Calculated properties

We ran r2SCAN on an O vacancy with 2 N in place of 2 O beside it near the interface of amorphous Al2O3 on β-Ga2O3(-201) (1.1 Å from interface 1 on the β-Ga2O3 side) (remark: one site in one model; involves a charge at which two N have bonded as N2 or its anion; the defect moves or rebonds away from this site; includes a wider rearrangement of the stack; the same calculation in HSE06 missed its lab check) and found that its transition level above valence band of β-Ga2O3 (+6/+4) is 0.90 eV.
When interstitial H close to the a-SiO2/(010)-oriented β-Ga2O3 interface (d = 3.4 Å from interface 1 into a-SiO2, bonding: 1 O (q = +1), 1 Si (q = -1)) is calculated with HISS (remark: one site in one model; a metastable level in HSE06; its depth differs with its charge; the same calculation in HSE06 missed its lab check), the transition level above valence band of β-Ga2O3 (0/-1) is 3.46 eV.